DFT results

compound & space group & functional & result \\
\hline
cubic spinel ZnIn$_2$O$_4$ & - & hybrid DFT (HSE06) & HSE06 conduction-band complexity factor 1; minimum eigenvalue of the electron effective mass tensor at the HSE06 level 0.24 mₑ; HSE06 electron effective mass along the heaviest direction 0.24 mₑ; assured HSE06 conduction-band complexity factor 1; assured electron density-of-states effective mass (HSE06) 0.24 mₑ; min[E$_{CB2}$(k) − E$_{CB1}$(k)] for k near the CBM (HSE06, up to 5 eV) 3.64 eV \\
Ag$_2$MgGeO$_4$ & #82 & hybrid DFT (HSE06) & HSE06 conduction-band complexity factor 1; minimum eigenvalue of the electron effective mass tensor at the HSE06 level 0.34 mₑ; HSE06 electron effective mass along the heaviest direction 0.35 mₑ; assured HSE06 conduction-band complexity factor 1; assured electron density-of-states effective mass (HSE06) 0.34 mₑ; min[E$_{CB2}$(k) − E$_{CB1}$(k)] for k near the CBM (HSE06, up to 5 eV) 4.69 eV \\
Zn$_2$GeSiN$_4$ & #4 & hybrid DFT (HSE06) & HSE06 conduction-band complexity factor 1; minimum eigenvalue of the electron effective mass tensor at the HSE06 level 0.29 mₑ; HSE06 electron effective mass along the heaviest direction 0.30 mₑ; HSE06 minimum direct CB1–CB2 splitting near the CBM 2.38 eV; assured HSE06 conduction-band complexity factor 1; assured electron density-of-states effective mass (HSE06) 0.29 mₑ \\
TiO(SO4) & Pnma & hybrid DFT (HSE06) & HSE06 conduction-band complexity factor 7.5; minimum eigenvalue of the electron effective mass tensor at the HSE06 level 0.41 mₑ; HSE06 minimum direct CB1–CB2 splitting near the CBM 0.00 eV; assured HSE06 conduction-band complexity factor 5.1; assured electron density-of-states effective mass (HSE06) 3.42 mₑ; min[E$_{CB2}$(k) − E$_{CB1}$(k)] for k near the CBM (HSE06, up to 5 eV) 0.00 eV \\
rhombohedral Al$_4$C$_3$ & - & hybrid DFT (HSE06) & HSE06 conduction-band complexity factor 4; minimum eigenvalue of the electron effective mass tensor at the HSE06 level 0.28 mₑ; HSE06 electron effective mass along the heaviest direction 0.96 mₑ; HSE06 minimum direct CB1–CB2 splitting near the CBM 1.48 eV; assured HSE06 conduction-band complexity factor 4; assured electron density-of-states effective mass (HSE06) 0.92 mₑ \\
Zn2Sn3O8 & P63mc & hybrid DFT (HSE06) & HSE06 conduction-band complexity factor 1; minimum eigenvalue of the electron effective mass tensor at the HSE06 level 0.25 mₑ; HSE06 electron effective mass along the heaviest direction 0.30 mₑ; HSE06 minimum direct CB1–CB2 splitting near the CBM 2.02 eV; assured HSE06 conduction-band complexity factor 1; assured electron density-of-states effective mass (HSE06) 0.27 mₑ \\
SrZr2O5 & Pnma & hybrid DFT (HSE06) & HSE06 conduction-band complexity factor 0.9; minimum eigenvalue of the electron effective mass tensor at the HSE06 level 0.77 mₑ; HSE06 electron effective mass along the heaviest direction 1.37 mₑ; HSE06 minimum direct CB1–CB2 splitting near the CBM 0.00 eV; assured HSE06 conduction-band complexity factor 0.9; assured electron density-of-states effective mass (HSE06) 0.91 mₑ \\
Mg$_2$PN$_3$ & #36 & hybrid DFT (HSE06) & HSE06 conduction-band complexity factor 1; minimum eigenvalue of the electron effective mass tensor at the HSE06 level 0.38 mₑ; HSE06 electron effective mass along the heaviest direction 0.45 mₑ; HSE06 minimum direct CB1–CB2 splitting near the CBM 0.80 eV; assured HSE06 conduction-band complexity factor 1; assured electron density-of-states effective mass (HSE06) 0.40 mₑ \\